Task: estimate the result of a mean-field microkinetic model on r²SCAN+rVV10//rev-vdW-DF2 (worse than guessing on published processes) for thermal Ru ALD (Ru(dmpd)2 + CH3OH) on Ru(10-15) (doses: 10 Pa for 2 s then 100 Pa for 10 s, with 5 s purges, dmpd: 2,4-dimethylpentadienyl) (remark: this model missed its lab check; every site acts as a step edge in the model; the precursor already loosens a ligand as it lands; the model has no sink for the precursor's carbon, so any that stays limits growth; no growth of Ru, with solid C favoured; that may be false, as this functional puts deposition too far uphill).
Answer: net GPC (Ru, 100 °C) 0.0067 atoms/nm², net GPC (Ru, 200 °C) 0.00 atoms/nm², net GPC (Ru, 300 °C) 0.00 atoms/nm² and net GPC (Ru, 400 °C) 0.00 atoms/nm²